According to r²SCAN-L, Si5C3Ge2 [I-4m2] (+0.8% biaxial strain in the (001) plane) has an average DOS within approximately ±0.2 eV of the Fermi level of 0.137 states/eV per atom and a mean in-plane normal stress in the tension-positive convention of 1.644 GPa. At the r²SCAN level, GaLaNiPt [R3m] shows an average DOS within approximately ±0.2 eV of the Fermi level of 0.602 states/eV per atom. At the HSE06 level, B2HfTa [Amm2] shows an average DOS within approximately ±0.2 eV of the Fermi level of 0.251 states/eV per atom and an average Fermi velocity of 6.958 10⁵ m/s. According to HSE06, Pt2Si (diplatinum silicide) [I4/mmm] (+1.2% isotropic strain within the (100) plane) has an average DOS within approximately ±0.2 eV of the Fermi level of 0.202 states/eV per atom, an average Fermi velocity of 12.86 10⁵ m/s, an E_strained − E_unstrained of 4.238 meV per atom and a mean in-plane normal stress in the tension-positive convention of 3.137 GPa. At the r²SCAN level, CuGaTe2 (copper gallium ditelluride) [R-3m] shows an average DOS within approximately ±0.2 eV of the Fermi level of 0.577 states/eV per atom, an average Fermi velocity of 6.846 10⁵ m/s, a direction-averaged Drude plasma frequency of 6.039 eV, an ab-plane unscreened plasma frequency of 6.008 eV, a c-axis Drude plasma frequency of 6.101 eV and a bulk resistivity × MFP, directional mean of 10.61 10⁻¹⁶ Ω m². According to BEEF-vdW, Mo2NiPt [Pmm2] has an average DOS within approximately ±0.2 eV of the Fermi level of 0.854 states/eV per atom and an average Fermi velocity of 3.235 10⁵ m/s. According to r²SCAN, As4BGa2In [R3m] has an average DOS within approximately ±0.2 eV of the Fermi level of 0.030 states/eV per atom. According to rVV10, Se6Sn2Ti [R-3] has an average DOS within approximately ±0.2 eV of the Fermi level of 0.521 states/eV per atom, a G_H of 11.84 GPa, an aggregate Young's modulus Y (VRH) of 32.21 GPa, an elastic modulus C11 of 84.82 GPa, an elastic modulus C12 of 31.14 GPa and an elastic modulus C13 of 26.23 GPa. At the HSE12 level, B4TiY [P6/mmm] shows an average DOS within approximately ±0.2 eV of the Fermi level of 0.192 states/eV per atom, a G_H of 233.2 GPa, an aggregate Young's modulus Y (VRH) of 515.7 GPa, an elastic modulus C11 of 562.4 GPa, an elastic modulus C12 of 33.35 GPa and an elastic modulus C13 of 82.06 GPa. At the rev-vdW-DF2 level, IrO2 (iridium(IV) oxide) [P42/mnm] shows an average DOS within approximately ±0.2 eV of the Fermi level of 0.490 states/eV per atom. At the PBEsol+SOC level, FeLaMnPb2 [I-4m2] (remark: not the ground state) shows an average DOS within approximately ±0.2 eV of the Fermi level of 1.033 states/eV per atom, a largest on-site spin moment of 3.598 μB and a maximum absolute site-resolved orbital moment m_orb of 0.166 μB. According to SCAN, AlC2Hf5 [P-6m2] has an average DOS within approximately ±0.2 eV of the Fermi level of 0.364 states/eV per atom. According to PBEsol+SOC, MnPd2 [C2/m] (remark: not the ground state) has an average DOS within approximately ±0.2 eV of the Fermi level of 0.521 states/eV per atom, a largest on-site spin moment of 3.909 μB and a maximum absolute site-resolved orbital moment m_orb of 0.017 μB. Measurements on MnPd2 (orthorhombic, Pnma) find an ordered moment of 4 μB (powder, for Mn, sample with 32 at% Mn, neutron diffraction). At the r²SCAN+SOC level, Au3AgZn4 [R-3m] shows an average DOS within approximately ±0.2 eV of the Fermi level of 0.233 states/eV per atom. According to AM05+SOC, ScMoV4 [F-43m] has an average DOS within approximately ±0.2 eV of the Fermi level of 1.918 states/eV per atom. At the r²SCAN level, CSi3 [P2/m] shows an average DOS within approximately ±0.2 eV of the Fermi level of 0.176 states/eV per atom. At the r²SCAN level, In3Zr5 [Cmmm] shows an average DOS within approximately ±0.2 eV of the Fermi level of 0.844 states/eV per atom. According to HSE06, AlCo2Ge2 [P-3m1] (-2% isotropic strain within the (0001) plane) has an average DOS within approximately ±0.2 eV of the Fermi level of 0.236 states/eV per atom, an E_strained − E_unstrained of 8.225 meV per atom and a mean in-plane normal stress in the tension-positive convention of -5.401 GPa. According to PBEsol, Mo2AlRh [Cmmm] (on the lattice of Mo2IrRh) has an average DOS within approximately ±0.2 eV of the Fermi level of 0.770 states/eV per atom, an average Fermi velocity of 3.669 10⁵ m/s, a direction-averaged Drude plasma frequency of 5.475 eV and a bulk resistivity × MFP, directional mean of 8.842 10⁻¹⁶ Ω m². At the LDA level, Au3Sr [R-3m] (in the unit cell of SrZn3) shows an average DOS within approximately ±0.2 eV of the Fermi level of 0.252 states/eV per atom and an average Fermi velocity of 7.669 10⁵ m/s. According to LAK, GaMnV [I4mm] (ε = +1.5% along [001], all other strain components zero) has an average DOS within approximately ±0.2 eV of the Fermi level of 0.927 states/eV per atom, an average Fermi velocity of 2.539 10⁵ m/s, an E_strained − E_unstrained of 2.146 meV per atom and a stress along the uniaxial loading direction (positive for tension) of 3.739 GPa. According to PBEsol, IrPt7 [Fm-3m] has an average DOS within approximately ±0.2 eV of the Fermi level of 1.691 states/eV per atom. According to PBEsol, Mn2B (dimanganese boride) [I4/mcm] has an average DOS within approximately ±0.2 eV of the Fermi level of 0.802 states/eV per atom. At the r²SCAN+SOC level, Ag2Hf [P6/mmm] shows an average DOS within approximately ±0.2 eV of the Fermi level of 0.584 states/eV per atom and an average Fermi velocity of 5.529 10⁵ m/s.